Computed values

Crystal & Symmetry & System & Theory & Result \\
\hline
H2CoO2 & - & sheet, spins up-up-down & rev-vdW-DF2 & electronic DOS in a window of about ±0.4 eV centered on the Fermi energy 0.687 states/eV per atom; spin polarisation in the vicinity of the Fermi level -25.84 %; maximum local spin moment 2.512 μ_B; ΔE with respect to the parallel-spin start 39.22 meV per Co atom \\
Al1 Cu1 Ru1 & Imma & uniaxial strain ε = +1% along [001] & GGA-PBEsol & magnetic moment per atom 0.2 μB/atom \\
Cu4 Mg3 Pd1 Zn1 & Fmm2 & - & GGA-PBEsol & calculated E$_{g}$ 0.0 eV \\
As4 Ge1 S1 Te6 & P$\bar{3}$m1 & +1% isotropic strain within the (0001) plane & r²SCAN+rVV10 & (0001) out-of-plane strain -1.117 % \\